DFT results

## α-cristobalite SiO2(101) with a single-silanol density of 4.9 nm⁻², band of the Mo-C stretch of C bonded to Mo and O (one mode per cell) at the reacting site after the step Mo(CO)6 → Mo(CO)5* + CO, 1.6 nm² per periodic cell
r²SCAN+rVV10 results
remark: not checked against measurements; the product may have lower forms
integrated IR absorption intensity per cell, polarised along the surface normal: 0.2 km/mol